First-principles data

Compound; Space group; Case; Functional; Remark; Result; experiment
Cs2MoOF5(100) surface; I4mm; thickness t = 6.4 Å; GGA-PBEsol; -; maximum local spin moment 0.505 μ_B; -
Sr2NiO3Cl(100) surface; P4/nmm; thickness t = 7.6 Å; r²SCAN; -; maximum local spin moment 0.952 μ_B; -
Fe3Co2Pt(10-10) surface; P-3m1; thickness t = 14.0 Å; GGA-PBEsol; doubtful: the result may have an error that comes from the set-up or the analysis; maximum local spin moment 2.950 μ_B; -
Mn3FeSn2F12; C2; -; GGA-PBEsol; -; maximum local spin moment 4.326 μ_B; -
spinel nickel germanate; -; -; PBEsol+SOC; -; "maximum local spin moment 1.542 μ_B; magnitude of the largest atomic orbital magnetic moment 0.150 μ_B"; ordered moment = 2.2 μB (cubic, for Ni, 4.2 K)
Cs2LiAlCl6; Fm-3m; cadmium-for-aluminum substitution, site fraction 1/4; mBEEF; -; maximum local spin moment 0.039 μ_B; -
Cs2NaVF6; R-3m; -; r²SCAN; -; maximum local spin moment 1.676 μ_B; -
Bi6Sb6O6AsS11; Cmm2; -; TM; doubtful; maximum local spin moment 0.033 μ_B; -
Rb2CoSe2; Ibam; -; r2SCAN+rVV10; not the ground state; maximum local spin moment 2.457 μ_B; -
La2Te3MoO12; Pnma; antimony-for-tellurium substitution (6-fold site), site fraction 1/12; GGA-PBEsol; doubtful: differences from other cells or methods may come from unequal k-meshes, smearings or other settings; maximum local spin moment 0.159 μ_B; -
LiFeAl2O6; C2/m; -; HISS; not the ground state; maximum local spin moment 2.959 μ_B; -
Li2ReBr6; P-31m; -; DFT-LDA; not the ground state; maximum local spin moment 2.247 μ_B; -
MnCr2Se4; Fd-3m; -; r²SCAN; -; maximum local spin moment 4.331 μ_B; -
BaTiNiP2; I-4m2; Al substituting for Ni, 1 in 5; r²SCAN; -; maximum local spin moment 0.160 μ_B; -
zircon-type gadolinium vanadate(100) surface; -; thickness t = 10.8 Å; HSE; -; maximum local spin moment 6.939 μ_B; -
CoAs2O6(11-20) surface; P-31m; thickness t = 4.8 Å; GGA-PBEsol; not the ground state; maximum local spin moment 2.427 μ_B; -